First-principles data

## Cu2CdSiS3Se (Cm, monoclinic)
r²SCAN results
cell parameter a: 7.825 Å
unit-cell parameter b: 7.810 Å
lattice parameter c: 6.472 Å
volumetric mass density: 4.625 g/cm^3
mean nearest-neighbor separation: 2.252 Å
lattice angle β of the conventional cell: 126.5 deg

## TaVGe (Imma, orthorhombic), -0.8% [100] uniaxial strain
HSE06 results
mean atomic volume: 14.9 Å3/atom